Within HSE06, nitrogen vacancy near the a-Al$_2$O$_3$/a-Si$_3$N$_4$ interface (at a depth of 1.8 Å in amorphous Si$_3$N$_4$ from interface 2, 3-fold coordinated by Si) (remark: one site in one model) is found to have a total spin magnetization in charge state +3 of 0.00 μB and a shortest Si-Si distance across the vacancy in charge state +3 of 3.61 angstrom.
Within r2SCAN, interstitial H in amorphous In-W oxide (In:W = 14:1) (156-atom sample no. 6) (remark: a learned potential made the glass; not checked against measurements) is found to have a mean ΔE over all O sites (reference: most stable form found), charge +1 of 1.05 eV and a standard deviation of the O-site energies, all sites, +1 charge state of 0.40 eV.
One impact of a neutral 25 eV Ar atom on fluorinated m-HfO$_2$(-111) slab with F coverage of 18.3 nm⁻² (55° from the surface normal, b = 1.85 Å from F (1.2 Å above the top) and b = 0.91 Å from F (0.9 Å above the top), T$_{slab}$ = 0 K, depth below the uppermost host atom, negative above) was studied in r²SCAN molecular dynamics (remark: one trajectory, not a mean), where its depth of the impinging particle after 36.8 fs of simulation time equals -2.87 angstrom, its depth of the impinging particle after 42.9 fs of simulation time equals -2.57 angstrom, its depth of the impinging particle after 57.5 fs of simulation time equals -2.21 angstrom, its depth of the impinging particle after 66.9 fs of simulation time equals -2.23 angstrom, its depth of the impinging particle after 80.7 fs of simulation time equals -2.45 angstrom and its depth of the impinging particle after 130.1 fs of simulation time equals -3.59 angstrom.
A C atom (in a molecule with no bond to the surface; bonded to O and 2 C; one of 2 alike) of intact adsorbed 2,2,6,6-tetramethyl-3,5-heptanedione (enol) on hydroxylated α-Al$_2$O$_3$ (0001) facet with bridge-bonded OH at a surface concentration of 15.3/nm² (adsorbate coverage of 0.73 per nm²) was studied in r²SCAN+rVV10, where its d_C-O equals 1.25 angstrom, its C-C bond length (min) equals 1.43 angstrom, its longest C–C bond length equals 1.53 angstrom and its Δz above the uppermost heavy atom of the adsorbate-free surface equals 3.3 angstrom.
inward migration of nitrogen at the Al/Ir-terminated (110) surface of IrAl (weakest-bound N_ads of 3 per cell (5.9 atoms nm⁻²), starting in the first 2.15 Å below the surface and ending 2.15–4.3 Å below it, both at minimum-energy sites, coadsorbates staying on the surface) was studied in rev-vdW-DF2 (remark: not checked against measurements; the layer reconstructs the surface, and other reconstructions may be lower), where its E$_a$ (overall, without ZPE) equals 2.26 eV, its shift in activation energy due to zero-point vibrations equals 0.01 eV and its attempt frequency at 300 °C equals 5.1e+12 s⁻¹.
Within PBEsol, the band of the bend of CH bonded to two C and Hf (mixed with the C-C stretch of CH bonded to two C and Hf; the 3rd highest in wavenumber of 7 such; 3 modes per cell) at the reacting site after the step O-H* + Hf(MeCp)2Me(OMe) → O-Hf(MeCp)Me(OMe)* + MeCpH on OH-terminated α-cristobalite SiO$_2$(101) with 4.9 single Si-OH groups per nm² (cell area 1.6 nm²) (remark: not checked against measurements; the product may have lower forms) is found to have an IR intensity per cell with the field normal to the surface of 2.8 km/mol.
Within LAK on r²SCAN geometries, a Ga atom (bonded to 4 O; 3.52 Å from the defect) at an O vacancy (charge +2; the missing O was bonded to 2 Ga and 2 Zn; nearest metals Ga at 2.2 Å, Zn at 2.4 Å, Ga at 2.4 Å, Zn at 2.7 Å and Zn at 2.8 Å) in a-GaZnO (Ga:Zn = 2:1) (remark: such values missed their lab check; a learned potential made the glass) is found to have a ⁷¹Ga C_Q of -11.8 MHz.
Within r²SCAN on r²SCAN+rVV10 geometries, a free-standing (010) film of 10 cation layers cut from β (C2/m) Ga2O3 (indexed on a 12.2 × 3.0 × 5.8 Å cell, with 3 NH3 taken up on each face per 69 Å² cell) (remark: not checked against measurements; sensitive to the arrangement of H) is found to have a magnitude of the vacuum-level step across the film of 0.00 eV.
Within r²SCAN + harmonic transition-state theory, an O vacancy near the interface of SiO2 on the polar faces of GaN (1.1 Å into the amorphous SiO2 from interface 2, the N face, (000-1), of GaN against SiO2, total charge 0, reaction: Si-Si + HF → Si-F + H-Si) (remark: one path at one site in one model; more than one step, with one saddle converged; only H's modes are counted; no tunnelling; not checked against measurements) is found to have a deuterium kinetic isotope effect (k$_H$/k$_D$) on the forward rate constant at 125 °C of 3.9, a deuterium kinetic isotope effect (k$_H$/k$_D$) on the forward rate constant at 400 °C of 2.4, a reverse H/D kinetic isotope effect at 125 °C of 2.8 and a reverse H/D kinetic isotope effect at 400 °C of 2.0.
Within HSE06 + one-dimensional multiphonon theory, a pair made of an Al substitutional and an O interstitial (Al$_{\mathrm{Si}}$–O$_{\mathrm{i}}$) in diamond cubic Si [Fd-3m] (total magnetic moment 1 μB for q = 0 and 0 μB for q = -1) (remark: one charge is never the lowest (negative U); from an extrapolated curve; near or past the s-wave limit, so it only shows fast capture; such values missed their lab check badly, and real capture can be far faster) is found to have a hole capture cross section by direct multiphonon emission at 300 K for the defect in charge state -1 of 7.8e-13 cm², a hole capture cross section by direct multiphonon emission at 150 K for the defect in charge state -1 of 1.9e-12 cm², a hole capture cross section by direct multiphonon emission at 450 K for the defect in charge state -1 of 4.4e-13 cm², a C$_p$ (300 K, direct multiphonon capture, defect charge q = -1 before capture) of 1.2e-05 cm³/s and a local Arrhenius activation energy of the cross-section for capturing a hole at charge -1, near 300 K of -0.04 eV.
Within PBEsol on HSE06 geometries, a pair made of substitutional F on the O site and substitutional Mg on the Zr site (F$_{\mathrm{O}}$–Mg$_{\mathrm{Zr}}$) in monoclinic ZrO$_2$ (charge 0, spin 1/2, on the O site with 3 Zr at a mean 2.09 Å, about C1 symmetry, nucleus: Mg with 1 F at 2.06 Å and 6 O at 2.14 to 2.45 Å, part of the defect, 2.18 Å from the atom with the most spin) (remark: this charge is never the stable one) is found to have an e²qQ/h for ²⁵Mg of -3.58 MHz and a net spin within the atom's Voronoi cell of -0.002 electrons.
Within transition-state theory on HSE06-D3(BJ)//r²SCAN+rVV10, the reaction N-WCl4* + N2H4 → N-WCl3(NHNH2)* + HCl (co-reactant's ligand exchange; following N-H* + WCl5 → N-WCl4* + HCl; the grafted W is bonded to one N of the surface; one surface proton has also moved) on β-Si$_3$N$_4$ (0001) surface with NH$_2$ and NH densities of 6.0 and 6.0 nm⁻², respectively (1.50 nm² surface cell) (remark: r2SCAN+rVV10 missed its lab check on barriers; a lower path may exist; the products lie above the transition state) is found to have a log10(k/s⁻¹) from the adsorbed state at 400 °C of 5.5.
Substitutional As on the O site (As$_{\mathrm{O}}$) in periclase (MgO) (defect charge +1, spin magnetic moment 2 μ$_B$) was studied in PBEsol (partly with r²SCAN force constants) + T-matrix (remark: not checked against measurements; the defect's scattering is probably a little low; a charged defect's resonance can depend on the cell's size; leaves out scattering by the defect's spin or reorientation), where its lowest phonon scattering resonance frequency (sharp or broad) from phase-shift analysis equals 3.7 THz.
Within HSE06 ΔSCF on r²SCAN geometries, the nearest metal to an H on metal at an O vacancy holding one H (charge +1) in a-InGaO (In:Ga = 1:2) (remark: not checked against measurements; a learned potential made the glass; some sites aren't minima in HSE06; some sites include a lasting rearrangement of the glass) is found to have a Ga 2p ΔBE spread (1σ over the 21 selected sites that are Ga) of 0.26 eV.
Within HSE06+D3(BJ)//r²SCAN+rVV10, a single Ir adatom on monolayer WS$_2$ (remark: the same calculation in r2SCAN+rVV10 missed its lab check on metal adatoms) is found to have an E$_b$ of the adatom relative to the free atom (negative = bound) of -2.744 eV.
Within r2SCAN, an O atom (bonded to 3 In and 1 Ga; 2.51 Å from the defect) at interstitial H (charge -1; as a hydroxyl; nearest metals Ga at 2.3 Å, In at 2.3 Å, In at 2.6 Å, In at 2.9 Å and Ga at 2.9 Å) in amorphous In-Ga-Zn-O (In:Ga:Zn = 3:2:1) (remark: such values missed their lab check; a learned potential made the glass; it may ionize in a larger cell; metals trap two of the electrons, and in HSE06 such forms are almost never as stable as charge +1) is found to have a ¹⁷O quadrupole coupling C_Q (eQV_zz/h) of -2.20 MHz and an electric-field-gradient (EFG) asymmetry η of 0.83.
A pair made of substitutional N on the O site and substitutional Y on the Hf site (N$_{\mathrm{O}}$–Y$_{\mathrm{Hf}}$) in HfZrO$_4$ [Pc] (polar orthorhombic, layer-by-layer Hf/Zr ordering on (001), defect charge +2, O site (nearest neighbors: 2 Zr at 2.04–2.16 Å, 1 Hf at 2.13 Å)) was studied in r2SCAN, where its partial charge q from Bader analysis of one O atom 2.3 Å away from the defect center, the lower in signed value of 2 types there equals -1.35 e, its Bader charge on a single O atom at 2.3 Å from the defect centre, the higher of 2 distinct values there equals -0.90 e, its net atomic charge from Bader analysis for one Zr atom 2.4 Å from the center of the defect equals 2.55 e, its net atomic charge from Bader analysis for one O atom 2.5 Å from the center of the defect equals -1.33 e, its net atomic charge from Bader analysis for one O atom 2.6 Å from the center of the defect equals -1.35 e and its net atomic charge from Bader analysis for one Zr atom 2.6 Å from the center of the defect equals 2.63 e.
An O atom (bonded to 2 Ga and 2 Zn; 3.35 Å from the defect) at an O vacancy with one H 2.7 Å away (charge -1; as H on metal; the missing O was bonded to 1 In and 3 Zn; the metals nearest to the vacant site are In at 1.4 Å, Zn at 2.2 Å, Zn at 2.4 Å, Zn at 3.0 Å and In at 3.2 Å) in InGaZnO$_4$ in the amorphous state was studied in HSE06 on r²SCAN geometries (remark: such values missed their lab check; a learned potential made the glass; metals trap two of the electrons, and in HSE06 such forms are almost never as stable as charge +1; includes a lasting rearrangement of the glass; the sign means little, as η is near 1), where its ¹⁷O quadrupole coupling C_Q (eQV_zz/h) equals -4.48 MHz.
Within RPBE//rev-vdW-DF2, H$_2$* → 2 H* on NH-precovered Rh(111) (7.9 NH/nm²) (surface cell area 1.01 nm²) (remark: not checked against measurements) is found to have a Δ$_r$E for separately adsorbed species of 0.34 eV.
the dissociation of adsorbed SiH$_3$CH$_3$ into adsorbed CH$_3$ and SiH$_3$ on Si-terminated hexagonal MoSi$_2$(10-11) was studied in r²SCAN+rVV10//rev-vdW-DF2 (remark: the same calculation in rev-vdW-DF2 missed its lab check), where its transition-state energy relative to the adsorbed reactant equals 1.64 eV and its saddle-point energy with respect to the gaseous reactant equals 1.32 eV.
the surface reaction Mo(NH)I$_2$(ads) → Mo(HI)NI(ads) on Mo/N-terminated β-Mo$_2$N(001) was studied in harmonic transition-state theory on rev-vdW-DF2 (remark: this method missed its lab check on barriers; the path's real top is probably higher; only an estimate, as no saddle converged), where its decadic logarithm of the backward rate coefficient in s⁻¹ at 300 °C equals 12.5.
Si at the coincidence-site interface joining Ru(0001) to TiN(001) (1 solute per 1.01 nm², 16:11 surface unit cell match, twist angle 4.3°, TiN strain 3.1% and -0.2%) was studied in r2SCAN (remark: not checked against measurements; an idealized interface, with no sites tried inside the TiN), where its solute segregation energy to the free TiN fracture surface relative to a substitutional site in bulk Ru (negative if bound) equals 1.15 eV.
S grain boundary diffusion along the Σ9 (114)[1-10] symmetric tilt boundary in fcc Cu was studied in RPBE (remark: the same calculation in r2SCAN missed its lab check), where its migration energy of the S–vacancy pair on Cu sites along [1-10] equals 0.53 eV, its migration energy of the S–vacancy pair on Cu sites along [22-1] equals 0.75 eV, its sulfur interstitial or interstitialcy migration barrier in the [1-10] direction equals 0.32 eV and its sulfur interstitial or interstitialcy migration barrier in the [22-1] direction equals 1.13 eV.
Within RPBE//rev-vdW-DF2, the reaction SiH$_4$* → SiH$_3$* + H* on Si-terminated CoSi$_2$(111) precovered with 6.3 CH$_2$CHCH$_2$ per nm² (surface cell area 1.12 nm²) (remark: the surface itself rearranges; the layer rearranges into a higher form than its reference, and a lower one may exist; the barrier may be too high, as the path starts above the reactants' lowest state; the search may have missed a lower arrangement of the layer; the barrier may be too low, as DFT didn't follow the whole path) is found to have a reverse activation energy relative to the separately adsorbed products of 1.93 eV.